{"compound": "amorphous InGaZnO4 (cooled at 3 K/ps)", "system": "O atom (bonded to 2 In and 2 Ga; 3.35 Å from the defect) at an O vacancy holding one H (charge +1; as H on metal; the missing O was bonded to 1 In, 1 Ga and 1 Zn; nearest metals Ga at 1.9 Å, Zn at 1.9 Å, In at 2.2 Å, Ga at 3.5 Å and Ga at 3.5 Å)", "method": "r2SCAN", "remark": "such values missed their lab check; a learned potential made the glass", "quadrupole coupling C_Q of ¹⁷O [MHz]": 2.40, "field-gradient asymmetry η": 0.20}
{"compound": "the aqueous conversion of [Fe(C3H4N2)2(OH)(H2O)3]²⁺ (octahedral, sextet, ligand bound by 2 ring N, protonated at ring N ×2) to [Fe(C3H4N2)2(OH)(H2O)2]²⁺ (trigonal bipyramidal, sextet, ligand bound by 2 ring N, protonated at ring N ×2)", "system": "balanced by liquid water; ligand, in any protonation state: pyrazole", "method": "ωB97M-V/SMD//B3LYP-D4 with no outer waters", "remark": "not checked against measurements", "standard Gibbs energy change at 25 °C [kJ/mol]": 25.1}
{"compound": "non-crystalline In-Ga oxide of metal composition In:Ga = 1:5", "system": "O atom (neighbours Ga at 1.88 Å (which has 4 O), Ga at 1.89 Å (4 O), Ga at 1.98 Å (4 O); 2.21 Å from the defect) at an O vacancy (charge +2; the missing O was bonded to 1 In and 2 Ga; nearest metals Ga at 2.1 Å, Ga at 2.4 Å, In at 2.5 Å, Ga at 3.6 Å and Ga at 3.6 Å)", "method": "r2SCAN with a full core hole", "remark": "such values missed their lab check; a learned potential made the glass; includes a lasting rearrangement of the glass", "shift of the onset of the O K-edge absorption (relative to the same atom without the defect) [eV]": 0.90, "shift of the centroid of the O K-edge absorption (relative to the same atom without the defect) [eV]": -0.13}
{"compound": "Si2N2O", "space_group": "Cmc21", "system": "N on O's site next to N on O's site, in its lowest form at each charge", "method": "DD-r2SCAN", "remark": "not checked against measurements", "relaxation volume (charge 0) [Å³]": 9.5, "slope of the formation energy with tensile biaxial strain in the (001) plane (charge 0) [meV/%]": -169, "slope of the formation energy with tensile strain under uniaxial stress along [100] (charge 0) [meV/%]": -16}
{"compound": "monoclinic zirconium oxide", "system": "Sc_Zr defect, charge 0, spin 1/2, about C1 symmetry, nucleus: Zr with 7 O at 2.04 to 2.24 Å, 2.17 Å from the atom with the most spin", "method": "PBEsol on HSE06 geometries", "remark": "a lower, rearranged state exists; the isotropic part is numerically unsure by about 3 MHz; the isotropic part lacks core polarization", "isotropic ⁹¹Zr hyperfine coupling a [MHz]": 7.42}
{"compound": "cubic ordered Ga₀.₈₇₅Al₀.₁₂₅As", "space_group": "F4̄3m", "system": "Ta_Al defect, an ordered alloy", "method": "r2SCAN with HSE06 band edges", "remark": "spin-orbit coupling matters here, and is left out; less sure for a partly filled d or f shell; a charge may not be stable", "transition level above valence band (+2/+1) [eV]": 0.23, "transition level below conduction band (+2/+1) [eV]": 1.25}
{"compound": "initially adsorbate-free Mo(110) slab with H added at an areal density of 21.5 nm⁻²", "system": "recoil ejection of H from the surface, kick along the outward normal to the H atom, which has 2 H-Mo bonds to the surface and is outermost, 0.84 nm² cell at 0 K", "method": "r2SCAN", "remark": "this method missed its lab check on differences between elements' cohesive energies", "frozen-atom removal energy (to take neutral H far away with every atom frozen) [eV]": 2.63}
{"compound": "amorphous phase of GeS₂", "system": "reaction Ge-S + NH3 → Ge-NH2 + H-S of one molecule with one Ge-S bond, at one 2.15 Å bond picked for a low transition state, with the attacked Ge bonded to 3 S, and the leaving S to 2 Ge at an angle of 105° to the bond", "method": "r2SCAN+rVV10", "remark": "not checked against measurements; a learned potential made the glass", "energy of the molecule beside the bond before it reacts (relative to the free gas and the empty glass) [eV]": -1.96}
{"compound": "a free-standing (010) film of 6 cation layers cut from polar orthorhombic (Pca21) Hf0.5Zr0.5O2", "system": "polar axis c, Hf and Zr in alternate planes, 2×1 cell, bare, doped with 1 La for Hf and 1 interstitial H per 53 Å² cell, dopants in the outermost cation layer", "method": "LDA on r2SCAN+rVV10 geometries", "remark": "not checked against measurements", "solution energy (taking up hexagonal La2O3 and H2O and giving off monoclinic HfO2) [eV per La]": -2.337, "change on doping in the vacuum-level step (face near the dopants minus far face) [eV]": -1.70}
{"compound": "gas-phase formation of Ta(CH₃S)(CH₃)₃Cl and HCl from Ta(CH₃)₃Cl₂ and CH₃SH by protonolysis", "method": "transition-state theory with Eckart tunneling on ωB97M-V//ωB97X-D3(BJ)", "remark": "this method missed its lab check on rates", "log10 of the rate constant in cm³ molecule⁻¹ s⁻¹ (100 °C, high-pressure limit)": -25.7, "log10 of the rate constant in cm³ molecule⁻¹ s⁻¹ (200 °C, high-pressure limit)": -23.3, "log10 of the rate constant in cm³ molecule⁻¹ s⁻¹ (300 °C, high-pressure limit)": -21.6, "log10 of the rate constant in cm³ molecule⁻¹ s⁻¹ (400 °C, high-pressure limit)": -20.4}
{"compound": "non-crystalline Ga-Zn oxide of metal composition Ga:Zn = 5:1", "system": "O atom (bonded to 3 Ga and 1 Zn; 3.70 Å from the defect) at interstitial H (charge -1; as H on metal; nearest metals Ga at 1.5 Å, Ga at 2.4 Å, Ga at 2.6 Å, Ga at 3.0 Å and Ga at 3.1 Å)", "method": "HSE06 on r2SCAN geometries", "remark": "such values missed their lab check; a learned potential made the glass; usually not the lowest form at this charge", "quadrupole coupling C_Q of ¹⁷O [MHz]": 3.64}
{"compound": "the reaction Ru(CH3)Cp(CO)2* → Ru(CH3)(CO)2* + (Cp)* on Ru(0001) precovered with 1.9 (Cp) per nm²", "system": "1.59 nm² cell", "method": "optB88-vdW//rev-vdW-DF2", "remark": "the same calculation in rev-vdW-DF2 missed its lab check on clean surfaces' barriers; only an estimate, as no saddle converged; the clean surface's value is doubtful; it binds differently on the clean surface", "energy of the transition state less that on the clean surface, both relative to the gas [eV]": -0.09}